Simulation summary

When an O atom (neighbours Ga at 1.88 Å (which has 4 O), In at 2.06 Å (5 O), In at 2.10 Å (5 O); 2.52 Å from the defect) at an O vacancy holding one H (charge -1; as H on metal; the missing O was bonded to 1 In, 1 Ga and 1 Zn; nearest metals In at 1.9 Å, Ga at 2.1 Å, Zn at 2.1 Å, Ga at 2.8 Å and Ga at 3.2 Å) in amorphous InGaZnO4 is calculated with HSE06 ΔSCF on r2SCAN geometries (remark: not checked against measurements; a learned potential made the glass; it may ionize in a larger cell; metals trap two of the electrons, and in HSE06 such forms are almost never as stable as charge +1; without the cell's charged background, about 0.2 eV higher per unit of positive charge), the core-level O 1s binding-energy shift (relative to its element's mean in the defect-free film) is 0.02 eV.